Calculated properties

rev-vdW-DF2 run on CuAgN2C2O2 (P-1), P-1 order with 100% unlike pairs finished: hole effective mass (harmonic mean over directions) = 1.597 m_e, relative energy vs. C2/m ordering = -9.567 meV/atom
mBJ run on Pb₇SnS₈ (Fm3̄m) finished: hole effective mass (harmonic mean over directions) = 0.134 m_e
r2SCAN+rVV10 run on In₂PbCl₂Br₂ (C2/m), +2.4% biaxial strain in the (001) plane finished: hole effective mass (harmonic mean over directions) = 0.732 m_e, ΔE vs. the undeformed cell = 1.686 meV/atom, mean in-plane stress (negative in compression) = 0.336 GPa
SG4 run on BaSrSc4O8 (P-31m) (remark: doubtful) finished: hole effective mass (harmonic mean over directions) = 2.905 m_e